Calculations on a CH3C adlayer on the Al/Cu-terminated (001) surface of η2-CuAl (axis setting b < c < a) (1.23 nm² of surface per periodic cell) with r2SCAN+rVV10//rev-vdW-DF2 (remark: not checked against measurements) yield a mean formation energy per adsorbate (0.8 per nm², against CH4(g) and H2(g)) of 2.36 eV and a mean formation energy per adsorbate (4.1 per nm², against CH4(g) and H2(g)) of 2.37 eV.
With RPBE//rev-vdW-DF2, we obtain for the (110) facet of RuAl, Al/Ru-terminated, with adsorbed C2H5 (1.01 nm² of surface per periodic cell) (remark: not checked against measurements) a mean formation energy per adsorbate (7.9 per nm², against CH4(g) and H2(g)) of 2.41 eV and a mean formation energy per adsorbate (8.9 per nm², against CH4(g) and H2(g)) of 2.73 eV.